DFT results

* interstitial H near the interface of amorphous Al2O3 on β-Ga2O3(-201), 5.3 Å into the amorphous Al2O3 from interface 1, bonded to 1 O at charge +1, bonded to 2 Al at charge -1: HSE06 (remark: one site in one model; shallow levels aren't counted) stable charge across the gap of β-Ga2O3 1 e